DFT results

- V8MoWAl2 (I4/mmm): optB86b-vdW (remark: doubtful: it includes the strain energy of another functional's geometry) enthalpy of mixing ΔH_mix from the P4/mmm end members V4MoAl and V4WAl 0.846 meV per atom